Simulation summary

CH$_2$CHCHO* → CH$_2$CHCO* + H* on Ni(111) by RPBE//rev-vdW-DF2 => activation barrier from the adsorbed reactant 0.60 eV, energy of the transition state relative to the gas-phase reactant 0.11 eV
outward N diffusion at stepped Ru(10$\bar{1}$5), surface coverage of 4.9 N atoms per nm², 5 per supercell, most weakly adsorbed atom going from its most favorable site no deeper than 2.15 Å to its most favorable surface site, the rest left on the surface by rev-vdW-DF2 (remark: not checked against measurements; a lower route may have been missed) => overall barrier (without zero-point energy) 0.42 eV, zero-point correction to the barrier -0.03 eV, rate prefactor (300 °C) 9.2e+12 s⁻¹
amorphous In-Ga-Zn oxide (In:Ga:Zn = 5:1:6), O atom (bonded to 3 In; 3.99 Å from the defect) at interstitial H (charge -1; as a hydroxyl; nearest metals Zn at 2.2 Å, Zn at 2.4 Å, In at 2.5 Å, Zn at 2.7 Å and In at 2.7 Å) by LAK on r2SCAN geometries (remark: such values missed their lab check; a learned potential made the glass; it may ionize in a larger cell; metals trap two of the electrons, and in HSE06 such forms are almost never as stable as charge +1) => quadrupole coupling C_Q of ¹⁷O 4.85 MHz
A-type lanthanum(III) oxide, substitutional C on the O site (C$_\text{O}$), overall spin moment 2 μB when the defect charge is +2, 1 μB when it is +1 by HSE06 (remark: one charge is never the lowest (negative U); such values missed their lab check) => relaxation energy (charge +2, from the geometry of charge +1) 1.03 eV, Huang Rhys factor (charge +2, from the geometry of charge +1) 36, effective phonon energy (charge +2, along the +2/+1 configuration coordinate) 24 meV, relaxation energy (charge +1, from the geometry of charge +2) 1.04 eV, Huang Rhys factor (charge +1, from the geometry of charge +2) 36, effective phonon energy (charge +1, along the +2/+1 configuration coordinate) 23 meV
amorphous In-Ga-Zn oxide (In:Ga:Zn = 3:2:1), O atom (bonded to 2 In and 1 Zn; to 2 In and 2 Zn without the defect; 2.70 Å from the defect) at an O vacancy (charge 0; the missing O was bonded to 1 In, 1 Ga and 2 Zn; nearest metals Ga at 1.7 Å, Zn at 2.0 Å, In at 2.4 Å, Zn at 2.5 Å and Ga at 3.2 Å) by r2SCAN (remark: such values missed their lab check; a learned potential made the glass) => quadrupole coupling C_Q of ¹⁷O 5.07 MHz, field-gradient asymmetry η 0.31
the first intermediate in the aqueous cleavage of the Zr-O bond of Zr(OH)3-OZr(OH)3 (a cluster model of ZrO2) by HF2⁻, 4 further explicit waters, etchant at 1 mol/L, a path on which the metal first binds the new group; at this point: with the bond whole and a new group other than water on the metal by B3LYP-D4/C-PCM => Zr-O distance (bond to the leaving group) 2.221 Å, Zr-F distance (new bond) 2.037 Å, angle between the new bond and the bond to the leaving group 84 degrees
β-Si$_3$N$_4$(0001) covered with NH$_2$ (6.0 nm⁻²) and NH (6.0 nm⁻²), band of the Si-N stretch of NH2 bonded to Hf and Si (mixed with the motion of the slab's own bonds; 5 modes per cell) at the reacting site before the step N-HfCl3* + NH3 → N-HfCl2(NH2)* + HCl (earlier: HfCl4 binds at N-H and loses Cl as HCl), in-plane cell area of 1.5 nm² by rev-vdW-DF2 (remark: such values missed their lab check in r2SCAN+rVV10) => harmonic wavenumber (intensity-weighted mean) 771 cm-1
amorphous oxide of In and Zn in the atomic ratio 1:1, In atom (bonded to 5 O; 3.86 Å from the defect) at an O vacancy (charge 0; the missing O was bonded to 3 In; nearest metals In at 2.0 Å, In at 2.3 Å, In at 2.6 Å, Zn at 3.2 Å and Zn at 3.3 Å) by HSE06 on r2SCAN geometries (remark: such values missed their lab check, which had only other elements; a learned potential made the glass; it may ionize in a larger cell) => quadrupole coupling C_Q of ¹¹⁵In -303 MHz
hydrolysis of the Si–O bond in the SiO$_2$ cluster model Si(OH)F$_2$-OSiH$_3$ by H2O in aqueous solution, associative reaction in pure water with 4 more waters included explicitly by PBE0-D3(BJ)/SMD//B3LYP-D4 (remark: this method missed its lab check) => Gibbs energy of the third intermediate relative to the separated reactants (adduct, 25 °C) 41.8 kJ/mol, Gibbs energy of the product complex relative to the separated reactants (25 °C) 13.5 kJ/mol
Al$_3$Hf in I4/mmm, No. 139, freestanding [110]-oriented nanowire, 0.56 nm in diameter,, Al3Ti-type (D022), 8 atoms per axial period, composition Al$_6$Hf$_2$ by RPBE on rescaled r2SCAN geometries (remark: partly reconstructed from the ideal cut; functionals differ widely on its moments) => density of states at the Fermi level 0.541 states/(eV atom)
NiCp adsorbed on Ni/Si-terminated NiSi(111) precovered with 10.4 O per nm², in-plane cell area 1.16 nm² by r2SCAN+rVV10//rev-vdW-DF2 (remark: the same calculation in rev-vdW-DF2 missed its lab check on clean surfaces; the layer has a lower arrangement that the search missed; the search may have missed a lower arrangement of the layer; may include a further rebuilding of the surface) => formation energy (against Ni(s), CH4(g) and H2(g)) 5.43 eV, change in adsorption energy from the clean surface (positive if weaker) 0.82 eV
indium gallium zinc oxide in P2/m, No. 10, Zn–W complex (Zn$_\text{Ga}$–W$_\text{In}$), cation-ordered model, 6-fold O-coordinated In site, mean neighbour distance 2.19 Å, spin moment 1 μB at charge +1 and 2 μB at charge 0, higher-energy local minimum at charge +1 by DD-r2SCAN (remark: from an extrapolated curve; such barriers missed their lab check, and real ones can be far lower) => classical capture barrier from the configuration-coordinate curves (hole capture at charge 0) 1.74 eV
H-decorated N_Si near the (001) Si–Si$_4$O$_5$N$_2$ interface, 7.3 Å from interface 1 on the Si side by HISS (remark: one site in one model; one charge is only metastable; the same calculation in HSE06 missed its lab check) => transition level above valence band of Si (+2/+1) -0.31 eV
perovskite SrTiO$_3$ with 2 Sr replaced by Ba and 2 Ti by Zr in a supercell of 8 formula units, Cc structure, single quasi-random supercell, no applied stress, pseudo-cubic axes a, b, c from shortest to longest by PBEsol (remark: the same calculation in r2SCAN+rVV10 missed its lab check; the cell is polar, so this may be a frozen ferroelectric's response; omits the quantum motion that keeps real SrTiO3 non-polar) => soft-mode frequency along a 185 cm-1, soft-mode frequency along b 185 cm-1, soft-mode frequency along c 149 cm-1, soft-mode share of the ionic permittivity along a 0.18, soft-mode share of the ionic permittivity along b 0.18, soft-mode share of the ionic permittivity along c 0.15
the gas-phase dissociative ionization e⁻ + TaCl4(OSiH3) → TaCl3(OSiH3) + Cl⁺ + 2 e⁻ by CCSD(T)//ωB97X-D3(BJ) (remark: not checked against measurements) => thermochemical threshold energy at 0 K 16.75 eV
molybdenum monophosphide in P$\bar{6}$m2, No. 187, interstitial B atom (B$_\text{i}$), lowest-energy site, B coordinated by 3 P and 6 Mo, B from B$_2$H$_6$ with H$_2$ as by-product by r2SCAN (remark: not checked against measurements) => solution energy (without zero-point energy) 2.59 eV, solution energy (with zero-point energy) 2.24 eV
NiCl2 adsorbed on Al/Ni-terminated NiAl(110) precovered with 22.4 Ni per nm², 0.94 nm² cell by rev-vdW-DF2 (remark: this method missed its lab check on clean surfaces; the surface itself rearranges; the layer rearranges into a higher form than its reference, and a lower one may exist; an adsorbed state may be short-lived) => adsorption energy (negative if bound) -3.99 eV, change in adsorption energy from the clean surface (positive if weaker) -0.90 eV
nitrogen substituting for oxygen in amorphous indium zinc oxide with In:Zn = 1:2, site-averaged value by HSE06 (relaxed in HSE06) (remark: a learned potential made the glass; not checked against measurements, and a related check on crystals missed) => effective correlation energy U -0.18 eV
monoclinic ZrO2 in P21/c, Ga on Zr's site next to Ta on Zr's site, charge -1, spin 1/2, about C1 symmetry by HSE06 => net spin on all the Ga atoms 0.00 electrons, net spin on all the O atoms 0.25 electrons, net spin on all the Ta atoms 0.61 electrons, net spin on all the Zr atoms 0.14 electrons
the aqueous cleavage of the Si-O bond of Si(OH)3-OSi(OH)3 (a cluster model of SiO2) by water, 6 further explicit waters, in pure water, associative path by LC-ωPBE-D3(BJ)/SMD//B3LYP-D4 (remark: this method missed its lab check) => Gibbs energy of the reactant complex relative to the separated reactants (25 °C) -10.5 kJ/mol, Gibbs energy of the first intermediate relative to the separated reactants (adduct, 25 °C) 41.0 kJ/mol, Gibbs energy of the second intermediate relative to the separated reactants (adduct, 25 °C) 64.6 kJ/mol, Gibbs energy of the third intermediate relative to the separated reactants (adduct, 25 °C) 61.0 kJ/mol, Gibbs energy of the product complex relative to the separated reactants (25 °C) 12.4 kJ/mol
fully H-terminated diamond (111), i.e. one H atop each top-layer C, ordered monolayer of the alkene C10H20 (C-H* + R-CH=CH2 → C-CH2CH2R*, R = octyl), packing density 4.56 molecules/nm², 1 per supercell by r2SCAN+rVV10 on rev-vdW-DF2 geometries (remark: this kind of calculation missed its lab check; such changes were mostly too negative) => change in work function on coating (the step in the vacuum level, with no band bending) -0.40 eV
corundum (aluminium oxide), interstitial Co atom (Co$_\text{i}$), charge +2, spin 3/2, about Ci symmetry, nucleus: O with 4 Al at 1.90 to 2.09 Å and 1 Co at 1.98 Å, 1.98 Å from the atom with the most spin, mean of 2 alike by r2SCAN on HSE06 geometries (remark: in a test radical the isotropic part was over 25% off the all-electron value) => isotropic ¹⁷O hyperfine coupling a -15.6 MHz, axial ¹⁷O hyperfine coupling b (A∥ = a + 2b) -4.19 MHz
the reaction C2H2* + O* → CHC* + OH* on Rh(100) by RPBE//rev-vdW-DF2 (remark: not checked against measurements) => reaction energy (each species adsorbed separately) -0.01 eV
SiO$_2$(101) (α-cristobalite, 4.9 single silanols/nm²), band of the O-H stretch of weakly hydrogen-bonded OH bonded to Si (the lower in wavenumber of 2 such; one mode per cell) at the reacting site after the step O-MoOCl3* + H2O → O-MoOCl2(OH)* + HCl (earlier: MoOCl4 binds at O-H and loses Cl as HCl), in-plane cell area of 1.6 nm² by PBEsol (remark: such values missed their lab check in r2SCAN+rVV10; the product may have lower forms) => harmonic wavenumber 3459 cm-1
gas-phase dissociation BMe3(SMe2) → BMe3 + Me2S by ωB97M-V//ωB97X-D3(BJ) (remark: not checked against measurements) => bond dissociation energy at 0 K 0.27 eV
4H-SiC in P63mc, S on C's site next to interstitial C, 4H polytype, charge +1, spin 1/2, on the hexagonal site of C, about C1 symmetry, nucleus: Si with 3 C at 1.80 to 1.85 Å and 1 S at 2.19 Å, 2.31 Å from the atom with the most spin by DD-PBE0 on HSE06 geometries => net spin on the atom (in its Voronoi cell) 0.044 electrons
beta-gallia in C2/m, No. 12, Fe–Ca complex (Fe$_\text{Ga}$–Ca$_\text{Ga}$), lowest-energy structure taken separately for each charge by HSE06 (remark: not checked against measurements) => relaxation volume (charge +1, Fermi level at the valence band top) 8.4 Å³, relaxation volume (charge +1, Fermi level at the conduction band bottom) 15.8 Å³
F at the coincidence-site interface formed by Cu(111) and 3C-SiC($\bar{1}$$\bar{1}$$\bar{1}$) with C termination, interfacial solute density of one atom per 0.72 nm², 13:9 surface cells in coincidence at 13.9°, SiC side strained by -1.4% and -1.4% by RPBE (remark: the same calculation in r2SCAN missed its lab check; an idealized interface, with no sites tried inside the SiC) => Rice-Wang change in the work of separation per solute atom (negative if embrittling) (solute on the Cu fracture surface) -1.69 eV
fluorinated monoclinic HfO2(-111), with 18.3 F per nm², after adding 3.1 HF per nm², one impact of a neutral 25 eV Ar atom, normal incidence, b = 1.60 Å and 0.76 Å to F atoms at 2.5 Å and 3.6 Å below the top respectively, T$_s$ = 0 K, depth counted from the highest atom of the host, positive below by r2SCAN molecular dynamics (remark: the total energy wasn't well conserved; one trajectory, not a mean) => gain in potential energy (at 364.4 fs) 7.61 eV, gain in potential energy (at 404.9 fs) 6.89 eV
diamond cubic elemental silicon, interstitial vanadium atom next to a substitutional Au dopant, charge -1, spin 3/2, about C3v symmetry, nucleus: Si with 4 Si at 2.35 to 2.36 Å, 6.09 Å from the atom with the most spin, mean of 6 alike by PBEsol on HSE06 geometries (remark: sensitive to the k-mesh; the isotropic part lacks core polarization) => isotropic ²⁹Si hyperfine coupling a 2.00 MHz, axial ²⁹Si hyperfine coupling b (A∥ = a + 2b) 0.29 MHz
amorphous oxide of In and Ga in the atomic ratio 1:5, O atom (bonded to 1 In and 2 Ga at 1.82 to 2.38 Å), sample 4, generated by quenching, no defect introduced by LAK on r2SCAN geometries (remark: such values missed their lab check; a learned potential made the glass) => quadrupole coupling C_Q of ¹⁷O -4.55 MHz
reaction CHCHCH* → C$_2$H$_2$* + CH* on Si/Ti-terminated C54-TiSi$_2$(131) (axes a < b < c) by rev-vdW-DF2 (remark: a much lower path may exist) => C-C distance in the transition state (breaking bond) 1.92 Å, magnitude of the transition state's imaginary frequency (rigid slab) 259 cm-1, net Bader charge on the adsorbate in the transition state -2.61 e, zero-point correction to the forward barrier -0.10 eV